Calculated properties

Compound  Space group  System  Method  Remark  Result
rhombohedral Zr₄Ir₂Co  R3̄m, no. 166  +1% (0001) biaxial strain  GGA-PBEsol  -  net magnetic moment μ 0.14 Bohr magnetons per atom
trigonal HfNbCPb  P3̄m1, no. 164  -  GGA-PBEsol  -  D(E) averaged from about 0.2 eV below to about 0.2 eV above EF 0.414 states/eV per atom
RbMg4P3  R-3m  -  r2SCAN meta-GGA  -  volume 24.0 Å^3/atom
orthorhombic Cr₂Se₂ClI  Pmm2, no. 25  +2% (001) biaxial strain  MVS  doubtful: the gap is so narrow that the bands may be crossed or inverted  calculated bandgap 0.05 eV